DFT results

crystal  space group  system  method  remark  result
Ga2AlAs3  Imm2  +0.8% uniaxial strain along [010]  PBEsol  -  calculated smallest direct gap 0.816 eV
Mn7Co  Im-3m  -  PBE  doubtful  volume 11.6 Å³/atom